DFT results

Calculations on Ga5ScN6 [Cm, no. 8] with PBEsol yield a hole effective mass (harmonic mean over directions) of 0.576 m_0, an arithmetic mean of the Voigt and Reuss shear moduli of 81.04 GPa, a VRH-averaged elastic modulus E of 211.0 GPa, a highest Γ-point phonon frequency of the simulation cell of 660.7 1/cm, an enthalpy of mixing ΔH_mix from the F-43m end members GaN and ScN of 37.17 meV per atom and a VRH Poisson's ratio of 0.302.

With r2SCAN+D3(BJ), we obtain for SnAg5 [P-62m, no. 189] (+2% biaxial strain parallel to (0001)) a cell volume per atom of 18 A^3/atom.